Relaxed structures from a DFT study of RhCl(CO)2 adsorbed on Rh(211) precovered with 10.3 B per nm²

They can include metastable forms and reference structures, such as a clean host or a free molecule. Learned potentials proposed many of the starting structures, and made any amorphous part.

A slab (B11C2ClO2Rh73), relaxed in rev-vdW-DF2 with the first 36 atoms held:
89
Lattice="10.4379 0 0 -2.0876 10.227 0 0 0 25" pbc="T T F"
Rh 9.394 0.852 6
Rh 7.307 2.557 6
Rh 5.219 4.261 6
Rh 3.131 5.966 6
Rh 1.044 7.67 6
Rh -1.044 9.375 6
Rh 3.479 0 6.778
Rh 1.392 1.704 6.778
Rh -0.696 3.409 6.778
Rh 7.654 5.114 6.778
Rh 5.567 6.818 6.778
Rh 3.479 8.523 6.778
Rh 5.915 0.852 7.556
Rh 3.827 2.557 7.556
Rh 1.74 4.261 7.556
Rh -0.348 5.966 7.556
Rh 8.002 7.67 7.556
Rh 5.915 9.375 7.556
Rh 0 0 8.334
Rh 8.35 1.704 8.334
Rh 6.263 3.409 8.334
Rh 4.175 5.114 8.334
Rh 2.088 6.818 8.334
Rh 0 8.523 8.334
Rh 2.436 0.852 9.112
Rh 0.348 2.557 9.112
Rh 8.698 4.261 9.112
Rh 6.611 5.966 9.112
Rh 4.523 7.67 9.112
Rh 2.436 9.375 9.112
Rh 6.959 0 9.89
Rh 4.871 1.704 9.89
Rh 2.783 3.409 9.89
Rh 0.696 5.114 9.89
Rh -1.392 6.818 9.89
Rh 6.959 8.523 9.89
Rh 9.373 0.808 10.643
Rh 7.296 2.537 10.628
Rh 5.176 4.234 10.63
Rh 3.122 5.971 10.624
Rh 1.027 7.65 10.633
Rh -1.036 9.373 10.609
Rh 1.369 1.663 11.383
Rh 9.696 3.338 11.432
Rh 7.596 5.063 11.386
Rh 5.523 6.769 11.396
Rh 3.459 8.52 11.421
Rh 1.382 10.213 11.427
Rh 5.944 0.864 12.218
Rh 8.011 7.688 12.248
Rh 3.864 2.523 12.266
Rh 1.726 4.253 12.257
Rh -0.422 5.882 12.302
Rh 5.884 9.411 12.277
Rh 6.283 3.478 13.002
Rh 0.072 0.15 13.073
Rh 8.399 1.746 13.109
Rh 4.246 5.168 13.082
Rh 2.142 6.891 13.065
Rh 0.033 8.589 13.052
B 1.667 2.436 13.293
B 7.973 5.796 13.298
B 6.227 7.432 13.255
B -0.129 3.814 13.376
Rh 2.467 9.452 13.721
B 4.532 9.877 13.931
Rh 2.534 0.759 14.013
B 0.376 6.872 14.089
Rh 4.409 7.764 14.051
B 2.616 5.306 14.264
B -1.575 8.815 14.288
B 7.157 2.471 14.608
Rh 8.473 4.119 14.552
Rh 6.37 5.833 14.617
B 9.329 0.658 14.712
Rh 5.029 1.744 14.653
B 4.979 3.943 14.659
Rh 0.209 2.3 14.758
Rh 2.894 3.374 14.786
Rh 6.911 8.776 14.799
Rh 0.697 5.039 14.876
Rh 8.95 6.888 14.908
Rh 7.415 0.662 15.492
C 7.674 5.098 16.217
Rh 6.231 3.661 16.337
Cl 5.564 1.141 17.038
O 8.233 5.851 16.992
C 5.186 4.534 17.649
O 4.538 5.102 18.41

A slab (B11C2ClO2Rh73), relaxed in rev-vdW-DF2 with the first 36 atoms held:
89
Lattice="10.4379 0 0 -2.0876 10.227 0 0 0 25" pbc="T T F"
Rh 9.394 0.852 6
Rh 7.307 2.557 6
Rh 5.219 4.261 6
Rh 3.131 5.966 6
Rh 1.044 7.67 6
Rh -1.044 9.375 6
Rh 3.479 0 6.778
Rh 1.392 1.704 6.778
Rh -0.696 3.409 6.778
Rh 7.654 5.114 6.778
Rh 5.567 6.818 6.778
Rh 3.479 8.523 6.778
Rh 5.915 0.852 7.556
Rh 3.827 2.557 7.556
Rh 1.74 4.261 7.556
Rh -0.348 5.966 7.556
Rh 8.002 7.67 7.556
Rh 5.915 9.375 7.556
Rh 0 0 8.334
Rh 8.35 1.704 8.334
Rh 6.263 3.409 8.334
Rh 4.175 5.114 8.334
Rh 2.088 6.818 8.334
Rh 0 8.523 8.334
Rh 2.436 0.852 9.112
Rh 0.348 2.557 9.112
Rh 8.698 4.261 9.112
Rh 6.611 5.966 9.112
Rh 4.523 7.67 9.112
Rh 2.436 9.375 9.112
Rh 6.959 0 9.89
Rh 4.871 1.704 9.89
Rh 2.783 3.409 9.89
Rh 0.696 5.114 9.89
Rh -1.392 6.818 9.89
Rh 6.959 8.523 9.89
Rh 9.39 0.846 10.623
Rh 7.287 2.536 10.633
Rh 5.194 4.241 10.636
Rh 3.116 5.952 10.642
Rh 1.031 7.658 10.628
Rh -1.048 9.359 10.624
Rh 1.357 1.663 11.414
Rh 9.706 3.36 11.417
Rh 7.623 5.085 11.415
Rh 3.454 8.49 11.428
Rh 1.39 10.225 11.428
Rh 5.528 6.785 11.46
Rh 5.909 0.874 12.211
Rh 3.828 2.556 12.227
Rh -0.411 5.873 12.244
Rh 7.952 7.596 12.211
Rh 5.915 9.362 12.201
Rh 1.686 4.222 12.283
Rh 8.422 1.787 13.049
Rh 6.336 3.522 13.047
Rh 0.056 8.577 13.04
Rh 0.042 0.031 13.066
Rh 4.176 5.178 13.072
Rh 2.118 6.854 13.073
B 1.374 2.478 13.349
B 4.332 8.667 13.367
B -0.457 3.615 13.458
B 7.687 5.335 13.474
B 5.616 6.97 13.528
Rh 2.511 0.824 13.84
Rh 2.447 9.412 13.834
B 0.292 6.818 14.03
B -1.725 8.48 14.036
B 9.045 0.378 14.48
Rh 4.981 1.774 14.586
B 7.017 2.226 14.605
B 4.904 3.858 14.555
B 2.743 5.59 14.594
Rh 6.776 8.39 14.625
Rh 7.023 0.092 14.669
Rh 8.808 6.555 14.722
Rh 0.053 2.089 14.813
Rh 2.833 3.371 14.791
Rh 8.377 3.826 14.817
Rh 0.599 4.955 14.829
Rh 6.167 5.514 14.922
Rh 4.097 7.363 14.907
Rh 2.604 5.386 16.607
C 2.836 3.323 16.753
C 0.593 5.213 16.797
Cl 4.837 6.221 17.077
O 2.908 2.723 17.758
O -0.027 5.292 17.793

A slab (B11C2ClO2Rh73), relaxed in rev-vdW-DF2 with the first 36 atoms held:
89
Lattice="10.4379 0 0 -2.0876 10.227 0 0 0 25" pbc="T T F"
Rh 9.394 0.852 6
Rh 7.307 2.557 6
Rh 5.219 4.261 6
Rh 3.131 5.966 6
Rh 1.044 7.67 6
Rh -1.044 9.375 6
Rh 3.479 0 6.778
Rh 1.392 1.704 6.778
Rh -0.696 3.409 6.778
Rh 7.654 5.114 6.778
Rh 5.567 6.818 6.778
Rh 3.479 8.523 6.778
Rh 5.915 0.852 7.556
Rh 3.827 2.557 7.556
Rh 1.74 4.261 7.556
Rh -0.348 5.966 7.556
Rh 8.002 7.67 7.556
Rh 5.915 9.375 7.556
Rh 0 0 8.334
Rh 8.35 1.704 8.334
Rh 6.263 3.409 8.334
Rh 4.175 5.114 8.334
Rh 2.088 6.818 8.334
Rh 0 8.523 8.334
Rh 2.436 0.852 9.112
Rh 0.348 2.557 9.112
Rh 8.698 4.261 9.112
Rh 6.611 5.966 9.112
Rh 4.523 7.67 9.112
Rh 2.436 9.375 9.112
Rh 6.959 0 9.89
Rh 4.871 1.704 9.89
Rh 2.783 3.409 9.89
Rh 0.696 5.114 9.89
Rh -1.392 6.818 9.89
Rh 6.959 8.523 9.89
Rh 9.387 0.849 10.624
Rh 7.295 2.533 10.641
Rh 5.193 4.241 10.644
Rh 3.122 5.963 10.626
Rh 1.035 7.663 10.623
Rh -1.049 9.361 10.623
Rh 1.372 1.672 11.432
Rh 9.721 3.369 11.442
Rh 7.619 5.064 11.431
Rh 5.518 6.769 11.418
Rh 3.436 8.5 11.437
Rh 1.382 10.221 11.425
Rh 3.86 2.538 12.224
Rh 1.716 4.242 12.229
Rh -0.42 5.891 12.197
Rh 7.934 7.582 12.215
Rh 5.929 9.348 12.216
Rh 5.906 0.847 12.252
Rh 0.025 0.014 13.043
Rh 0.035 8.557 13.042
Rh 8.446 1.781 13.093
Rh 6.314 3.482 13.076
Rh 4.218 5.193 13.09
Rh 2.109 6.892 13.064
B 4.23 8.945 13.326
B 1.301 2.542 13.373
B 5.754 7.111 13.427
B -0.61 3.483 13.523
B 7.769 5.25 13.478
Rh 2.459 0.854 13.725
B 0.283 6.753 13.998
B -1.721 8.465 14.037
Rh 2.341 9.355 14.134
B 2.47 5.265 14.18
B 9.085 0.366 14.544
B 7.027 2.201 14.611
B 4.896 3.932 14.607
Rh 7.05 0.097 14.749
Rh 0.477 4.835 14.689
Rh 8.816 6.533 14.727
Rh 4.19 7.438 14.69
Rh 6.824 8.419 14.701
Rh 4.972 1.844 14.758
Rh 2.782 3.385 14.787
Rh 6.212 5.601 14.833
Rh 0.043 1.997 14.918
Rh 8.315 3.805 14.921
C 1.939 8.891 16.009
Rh 3.15 0.439 16.164
C 4.839 1.438 16.669
Cl 1.613 2.201 16.84
O 2.094 8.022 16.799
O 5.285 1.565 17.749

A slab (B11C2ClO2Rh73), relaxed in rev-vdW-DF2 with the first 36 atoms held:
89
Lattice="10.4379 0 0 -2.0876 10.227 0 0 0 25" pbc="T T F"
Rh 9.394 0.852 6
Rh 7.307 2.557 6
Rh 5.219 4.261 6
Rh 3.131 5.966 6
Rh 1.044 7.67 6
Rh -1.044 9.375 6
Rh 3.479 0 6.778
Rh 1.392 1.704 6.778
Rh -0.696 3.409 6.778
Rh 7.654 5.114 6.778
Rh 5.567 6.818 6.778
Rh 3.479 8.523 6.778
Rh 5.915 0.852 7.556
Rh 3.827 2.557 7.556
Rh 1.74 4.261 7.556
Rh -0.348 5.966 7.556
Rh 8.002 7.67 7.556
Rh 5.915 9.375 7.556
Rh 0 0 8.334
Rh 8.35 1.704 8.334
Rh 6.263 3.409 8.334
Rh 4.175 5.114 8.334
Rh 2.088 6.818 8.334
Rh 0 8.523 8.334
Rh 2.436 0.852 9.112
Rh 0.348 2.557 9.112
Rh 8.698 4.261 9.112
Rh 6.611 5.966 9.112
Rh 4.523 7.67 9.112
Rh 2.436 9.375 9.112
Rh 6.959 0 9.89
Rh 4.871 1.704 9.89
Rh 2.783 3.409 9.89
Rh 0.696 5.114 9.89
Rh -1.392 6.818 9.89
Rh 6.959 8.523 9.89
Rh 9.385 0.857 10.621
Rh 7.285 2.531 10.644
Rh 3.126 5.962 10.632
Rh 1.037 7.662 10.62
Rh -1.049 9.365 10.62
Rh 5.187 4.239 10.654
Rh 3.475 0.002 11.417
Rh 1.357 1.666 11.43
Rh 5.535 6.789 11.433
Rh 3.453 8.488 11.409
Rh 9.716 3.376 11.459
Rh 7.62 5.071 11.456
Rh 5.893 0.858 12.238
Rh 3.823 2.532 12.247
Rh 1.714 4.231 12.244
Rh -0.413 5.902 12.198
Rh 7.949 7.594 12.203
Rh 5.943 9.362 12.194
Rh 0.04 8.565 13.019
Rh 0.023 0.013 13.062
Rh 8.404 1.779 13.075
Rh 6.257 3.468 13.066
Rh 4.225 5.205 13.099
Rh 2.099 6.896 13.075
B 1.288 2.486 13.347
B 4.292 8.846 13.304
B -0.715 3.512 13.548
B 7.682 5.162 13.532
B 5.727 6.979 13.483
Rh 2.451 0.81 13.809
Rh 2.388 9.419 13.861
B 0.265 6.786 14.021
B -1.706 8.448 14.037
B 2.438 5.224 14.127
B 9.052 0.359 14.518
B 6.937 2.126 14.542
B 4.836 3.888 14.614
Rh 6.811 8.4 14.648
Rh 7.03 0.04 14.733
Rh 0.443 4.833 14.668
Rh 8.776 6.497 14.681
Rh 4.149 7.449 14.724
Rh 4.899 1.68 14.765
Rh 2.699 3.345 14.833
Rh 0.029 2.031 14.857
Rh 8.222 3.721 14.986
Rh 6.17 5.588 14.954
Rh 4.688 3.644 16.633
C 4.877 1.578 16.715
C 2.691 3.538 16.811
Cl 6.957 4.372 17.141
O 4.932 0.927 17.691
O 2.031 3.613 17.783

A slab (B11C2ClO2Rh73), relaxed in rev-vdW-DF2 with the first 36 atoms held:
89
Lattice="10.4379 0 0 -2.0876 10.227 0 0 0 25" pbc="T T F"
Rh 9.394 0.852 6
Rh 7.307 2.557 6
Rh 5.219 4.261 6
Rh 3.131 5.966 6
Rh 1.044 7.67 6
Rh -1.044 9.375 6
Rh 3.479 0 6.778
Rh 1.392 1.704 6.778
Rh -0.696 3.409 6.778
Rh 7.654 5.114 6.778
Rh 5.567 6.818 6.778
Rh 3.479 8.523 6.778
Rh 5.915 0.852 7.556
Rh 3.827 2.557 7.556
Rh 1.74 4.261 7.556
Rh -0.348 5.966 7.556
Rh 8.002 7.67 7.556
Rh 5.915 9.375 7.556
Rh 0 0 8.334
Rh 8.35 1.704 8.334
Rh 6.263 3.409 8.334
Rh 4.175 5.114 8.334
Rh 2.088 6.818 8.334
Rh 0 8.523 8.334
Rh 2.436 0.852 9.112
Rh 0.348 2.557 9.112
Rh 8.698 4.261 9.112
Rh 6.611 5.966 9.112
Rh 4.523 7.67 9.112
Rh 2.436 9.375 9.112
Rh 6.959 0 9.89
Rh 4.871 1.704 9.89
Rh 2.783 3.409 9.89
Rh 0.696 5.114 9.89
Rh -1.392 6.818 9.89
Rh 6.959 8.523 9.89
Rh 9.396 0.845 10.611
Rh 7.301 2.537 10.619
Rh 5.201 4.23 10.647
Rh 3.102 5.946 10.646
Rh 1.024 7.664 10.618
Rh -1.067 9.366 10.636
Rh 1.384 1.678 11.422
Rh -0.675 3.403 11.425
Rh 7.61 5.055 11.422
Rh 5.5 6.748 11.416
Rh 3.426 8.483 11.405
Rh 1.375 10.217 11.429
Rh 5.872 0.844 12.249
Rh 3.839 2.575 12.22
Rh 5.861 9.315 12.225
Rh 1.831 4.23 12.299
Rh -0.373 5.999 12.268
Rh 7.904 7.627 12.325
Rh 8.367 1.776 12.923
Rh 0.017 8.599 13.043
Rh -0.003 0.084 13.086
Rh 6.298 3.479 13.089
Rh 4.245 5.197 13.15
Rh 2.172 6.901 13.056
B -0.004 4.257 13.276
B 4.118 9.135 13.348
B 7.981 5.758 13.351
B 5.903 7.235 13.4
Rh 2.498 0.879 13.722
B 8.4 0.069 14.016
B 2.624 2.994 13.951
B 6.703 1.643 14.118
Rh 0.531 2.476 14.147
Rh 2.286 9.429 14.062
B 0.498 7.021 14.22
B -1.713 8.64 14.154
Rh 8.632 4.016 14.35
Rh 4.763 1.875 14.694
B 5.202 4.009 14.744
Rh 6.432 5.704 14.732
B 2.915 5.872 14.695
Rh 4.264 7.486 14.66
Rh 0.904 5.19 14.902
Rh 9.02 6.778 14.878
Rh 6.831 8.525 14.933
Rh 4.602 10.154 15.264
Rh 3.328 4.05 15.501
Rh 8.968 1.433 15.621
C 0.443 1.874 16.075
C 8.418 3.335 16.201
O 1.122 1.821 17.034
Cl 6.22 9.693 17.094
O 8.129 3.687 17.284
